Simulation summary

- Ga4Al2P3Sb3 (P3m1): DFT-HSE06 calculated widest band gap in the vicinity of the Fermi level 0.220 eV, calculated occupied-unoccupied gap 0.220 eV
- Y2CN2O2(11-20) (P-3m1), 3.7-Å-thick slab: DFT-r2SCAN electron affinity (EA) 1.44 eV
- yttrium scandium boride (YScB4) (P6/mmm), neutral Y_Sc, relative to the pure elements, supercell of 24 atoms: DFT (LDA) (remark: doubtful: it includes the strain energy of another functional's geometry) ΔE_f 0.77 eV
- Y-Co compound Y3Co (Pnma): DFT-HSE06 (remark: doubtful: it includes the strain energy of another functional's geometry) formation energy 0.02 eV per atom
- In2Ga3N3As2 (Cm): DFT-HSE06 (remark: doubtful: it includes the strain energy of another functional's geometry) formation energy -0.10 eV per atom
- D0a NbPt3(100), 9.1-Å-thick slab: DFT-HSE06 (remark: doubtful: it includes the strain energy of another functional's geometry) E_surf 2.01 J m⁻²
- Ni-Ag-Cu compound NiAgCu4 (P-3m1), (11-20)-oriented surface, 7.8-Å-thick slab: DFT-PBEsol mean density of states in a window of roughly ±0.2 eV centred on E_F 0.516 states/eV per atom, spin polarisation near the Fermi level -19.82 %
- ZnTe (F-43m), Cd substituting for Zn, 6.25% Cd: DFT-PBEsol calculated widest band gap in the vicinity of the Fermi level 1.183 eV, calculated occupied-unoccupied gap 1.183 eV [experiment: undoped ZnTe (cubic, F-43m): band gap 2.26 eV (300 K)]
- LuTeH(11-20) (P-6m2), 7.7-Å-thick slab: DFT-r2SCAN E_surf 0.73 J m⁻²
- Hf-Zr compound Hf2Zr7 (P-62m), (10-10)-oriented surface, 22.4-Å-thick slab: DFT-HSE06 calculated band gap E_g 0.00 eV
- cubic Pt3Al, Mn_Pt, substituted fraction x = 1/24: DFT-HSE06 mean density of states in a window of roughly ±0.4 eV centred on E_F 0.414 states/eV per atom, spin polarisation near the Fermi level 6.66 %, total spin moment m_s of the cell 5.096 Bohr magnetons, largest local spin magnetic moment μ_spin 4.299 Bohr magnetons
- Ti3SiO8 (Cm), neutral Ti_i, relative to the pure elements, supercell of 36 atoms: DFT-r2SCAN ΔE_f -0.48 eV
- rhombohedral diindium trioxide: r²SCAN-L calculated widest band gap in the vicinity of the Fermi level 1.478 eV, calculated occupied-unoccupied gap 1.478 eV [experiment: optical gap 3.7 eV (corundum (α))]
- Sr4Ni2AgAuAl8 (Cm): MACE-MPA-0 (machine-learned potential) bulk elastic modulus 53 GPa
- La2AuP2O(110) (C2/m), 11.9-Å-thick slab: DFT-PBEsol E_surf 1.17 J m⁻²
- Cs3VO2S2 (Imm2), (100) surface, 13.0 Å film: HISS (remark: doubtful: it includes the strain energy of another functional's geometry) E_surf 0.02 J m⁻²
- ordered GaSe0.625S0.375 (P3m1): r²SCAN+D3(BJ) lattice parameter a 3.690 Å, lattice constant c 31.77 Å
- Ge4SSe2Te (Pm), two-dimensional (2D) nanosheet, 2 layers thick: GW (G₀W₀@r²SCAN) calculated band gap E_g 1.84 eV
- ordered Ta0.75Nb0.25Mo (P4/mmm), Zr_Ta (site 3 of 3), substituted fraction x = 1/12: DFT-r2SCAN lattice parameter a 4.558 Å, lattice constant c 6.445 Å, average distance from the dopant site to its 8 nearest neighbors 2.822 Å, atomic volume change ΔΩ/Ω_0 0.552 %
- Ta6CN2 (P-3m1), neutral C_N, relative to the pure elements, supercell of 36 atoms: SCAN+rVV10 (remark: doubtful: it includes the strain energy of another functional's geometry) ΔE_f 0.50 eV
- cesium molybdenum fluoride (Cs2MoF6) (P-3m1), Rb_Cs, substituted fraction x = 1/6: revPBE0 total spin moment m_s of the cell 6 Bohr magnetons, largest local spin magnetic moment μ_spin 1.277 Bohr magnetons
- copper aluminum phosphide (Cu5AlP) (P4/mmm), neutral H_i, relative to the pure elements, supercell of 28 atoms: r²SCAN+D3(BJ)-ATM ΔE_f 0.44 eV
- CsMgTlTe2 (C2/m): DFT-HSE06 calculated band gap E_g 1.98 eV
- Nb-Pd compound NbPd5 (C2/m), Pt_Pd (site 2 of 3), 5% Pt substitution: DFT-r2SCAN lattice parameter a 4.825 Å, b-axis lattice constant 8.367 Å, lattice constant c 4.788 Å, average distance from the dopant site to its 12 nearest neighbors 2.782 Å, atomic volume change ΔΩ/Ω_0 0.155 %